DFT results

crystal  symmetry  functional  result
AlPdPt2  No. 69  r2SCAN  real part of the relative permittivity at 633 nm 3.8; absorptive part ε_2 of the complex permittivity for 633 nm light 33
layered LiFeO2  R-3m  HSE06  theoretical smallest valence-to-conduction band separation at the same k-point 3.00 eV
Cl18PuTa6  No. 148  r²SCAN+U  net magnetization 0.16 μ_B/atom
KRaYB6O12  R3  r²SCAN shifted to the HSE06 gap  ordinary index n_o at 589 nm (E ⊥ c) 1.66; index of refraction along c at a wavelength of 589 nm 1.58